Calculated properties

gas-phase ion-pair formation e⁻ + FeCpH → FeCp⁺ + H⁻ + e⁻ by CCSD(T)//ωB97X-D3(BJ) (remark: not checked against measurements) → thermodynamic threshold energy at 0 K 9.13 eV
gas-phase ion-pair formation e⁻ + SiMe3(OCH2CF3) → SiMe3⁺ + OCH2CF3⁻ + e⁻ by ωB97M-V//ωB97X-D3(BJ) (remark: not checked against measurements) → thermodynamic threshold energy at 0 K 8.80 eV
gas-phase dissociative ionization e⁻ + ZrEtCl2 → ZrCl2 + C2H5⁺ + 2 e⁻ by ωB97M-V//ωB97X-D3(BJ) (remark: not checked against measurements) → thermodynamic threshold energy at 0 K 11.00 eV
the gas-phase dissociative ionization e⁻ + InMeEt → InEt + CH3⁺ + 2 e⁻ by B2GP-PLYP-D3(BJ)//ωB97X-D3(BJ) (remark: not checked against measurements) → thermodynamic threshold energy at 0 K 10.83 eV